DFT results

HSE06 hybrid DFT gives a (110) slab of Ta2NbWC4 (P4mm) (slab thickness = 4.4 Å) an E_vac − E_F of 3.4 eV.
HSE03 predicts that a (100) slab of BaCaPt (P4/nmm) (slab thickness = 11.8 Å) has an E_vac − E_F of 2.6 eV.
BEEF-vdW gives the (010) surface of Sc3Ru2Co (Cmmm) (19.9 Å film) an E_vac − E_F of 4.3 eV.
DFT (PBEsol) gives a (100) slab of Au6In2Sn (C2/m) (slab thickness = 4.3 Å) (remark: doubtful) an E_vac − E_F of 4.3 eV.
r2SCAN meta-GGA predicts that the (11-20) surface of Rh2Co3Ni (P3m1) (3.9 Å film) has an E_vac − E_F of 4.5 eV.
HSE06 hybrid DFT predicts that a (100) slab of RuRh3 (I4/mmm) (slab thickness = 9.4 Å) has an E_vac − E_F of 5.1 eV.
optB86b-vdW predicts that a (10-10) surface slab of HfNbCSn (thickness of about 8 Å, with substitution of the outermost Sn by Pb) has an E_vac − E_F of 3.9 eV.
DFT (PBEsol) gives a (11-20) slab of Mg3Ga (P-6m2) (slab thickness = 7.9 Å) an E_vac − E_F of 3.6 eV.
DFT (PBEsol) gives a (001) slab of YAu4 (C2/m) (slab thickness = 9.4 Å) an E_vac − E_F of 4.9 eV.
MS-B86bl gives a (010) slab of Y2ScAu (Imm2) (slab thickness = 5.1 Å) an E_vac − E_F of 3.1 eV.
r²SCAN+D3(BJ)-ATM gives a (11-20) slab of Y4N3 (R-3m) (slab thickness = 6.9 Å) an E_vac − E_F of 3.0 eV.
r2SCAN meta-GGA gives the (10-10) surface of Ca2MgAg3 (P-3m1) (4.3 Å film) (remark: doubtful) an E_vac − E_F of 3.0 eV.
DFT (PBEsol) predicts that a (100) slab of Mg6AuGa (I4/mmm) (slab thickness = 12.3 Å) has an E_vac − E_F of 3.8 eV.
DFT (PBEsol) predicts that the (100) surface of K2NiCl4 (I4/mmm) (11.8 Å film) (remark: doubtful) has an E_vac − E_F of 4.9 eV.
MS-B86bl gives a (10-10) slab of MgAl2B6 (P6/mmm) (slab thickness = 13.6 Å) (remark: doubtful) an E_vac − E_F of 4.9 eV.
DFT (PBEsol) predicts that a (110) slab of Mn2CoSn (F-43m) (slab thickness = 4.2 Å) has an E_vac − E_F of 4.3 eV.
DFT (PBEsol) gives a (100) slab of RhCo (I41/amd) (slab thickness = 5.4 Å) an E_vac − E_F of 5.0 eV.
r2SCAN meta-GGA predicts that a (11-20) slab of hcp gold (P63/mmc) (slab thickness = 4.3 Å) (remark: doubtful) has an E_vac − E_F of 5.3 eV. Measurements on Au (phase not stated) find a work function of 5.1 eV (clean surface in vacuum).
SG4 gives a (100) slab of Rh3Cu7 (C2/m) (slab thickness = 12.9 Å) an E_vac − E_F of 4.3 eV.
r2SCAN meta-GGA predicts that a (100) surface slab of Co2PtNi3Al6 (~12 Å thick ({102} of the parent tetragonal lattice), outermost Co replaced by Ir) (remark: doubtful) has an E_vac − E_F of 4.9 eV.
DFT (PBEsol) gives the (100) surface of Rh3Ni (I4/mmm) (3.7 Å film) an E_vac − E_F of 5.2 eV.
r2SCAN meta-GGA gives the (0001) surface of D024 ZrPd3 (P63/mmc) (11.5 Å film) an E_vac − E_F of 4.7 eV.
HISS predicts that a two-dimensional crystal of NbWS3Se (remark: doubtful) has an E_vac − E_F of 6.2 eV.
HSE06 hybrid DFT predicts that a (001) slab of Ti2NbSi6 (C222) (slab thickness = 13.1 Å) has an E_vac − E_F of 3.8 eV.